Simulation summary

The band of the symmetric Ge-H stretch of GeH3 bonded to Ge (one mode per cell) at the reacting site before the step GeH3* → GeH* + H2(g) (at two bonded surface atoms (Ge-GeH3 and Ge-H)) on otherwise hydrogen-covered germanium (110) face (lateral cell size 1.4 nm²) was studied in DFT-PBEsol (remark: not checked against measurements), where its I_IR per cell (E ⊥ surface) equals 39 km/mol.

Within r²SCAN+rVV10, the band of the Si-Cl stretch of Cl bonded to Si (one mode per cell) at the reacting site before the step SiCl2(g) + Cl* → SiCl3* (at a surface Si atom) on (110) surface of silicon covered by chlorine atoms (lateral cell size 1.3 nm²) (remark: not checked against measurements; this method's intensities are noisy on Si and Ge, and weak ones by twofold or more) is found to have an I_IR per cell (E ⊥ surface) of 6.8 km/mol.

Within r²SCAN+rVV10, the band of the O-H stretch of hydrogen-bonded OH bonded to Si (the 3rd highest in wavenumber of 3 such; one mode per cell) at the reacting site after the step O-H* + SiMe3(NMe2) → O-SiMe2(NMe2)* + CH4 on amorphous SiO2 with 4.1 OH/nm² (lateral cell size 1.5 nm²) (remark: not checked against measurements; one small patch, and a learned potential made the glass; noisy force constants; the product may have lower forms) is found to have an I_IR per cell (E ⊥ surface) of 280 km/mol.

The band of the rock of CH3 bonded to Si (the highest in wavenumber of 3 such; 3 modes per cell) at the reacting site after the step SiMe3(NMe2) → SiMe3* + NMe2* on bare α-Al2O3(0001) (1.4 nm² cell) was studied in DFT-PBEsol (remark: not checked against measurements; the product may have lower forms), where its I_IR per cell (E ⊥ surface) equals 50 km/mol.

Within r²SCAN+rVV10, the band of the antisymmetric deformation of SiH3 bonded to N (2 modes per cell) at the reacting site after the step N-H* + SiH3(NiPr2) → N-SiH3* + HNiPr2 on β-Si3N4(0001) surface terminated with 6.0 NH2 and 6.0 NH per nm² (lateral cell size 1.5 nm²) (remark: not checked against measurements; the product may have lower forms) is found to have an I_IR per cell (E ⊥ surface) of 48 km/mol.

The band of the Al-Cl stretch of Cl bonded to Al (one mode per cell) at the reacting site after the step AlCl3 → AlCl2* + Cl* on pristine Ru(0001) slab (lateral cell size 1.0 nm²) was studied in rev-vdW-DF2 (remark: not checked against measurements; the product may have lower forms), where its I_IR per cell (E ⊥ surface) equals 55 km/mol.

Within DFT-PBEsol, the band of the O-H stretch of hydrogen-bonded OH bonded to two Hf (2 modes per cell) at the reacting site before the step O-H* + SiMe3(NMe2) → O-SiMe3* + HNMe2 on hydroxylated monoclinic HfO2(001), with 7.6 bridging OH per nm² (1.1 nm² cell) (remark: not checked against measurements; rough, from few k-points) is found to have an I_IR per cell (in-plane, x + y) of 2700 km/mol.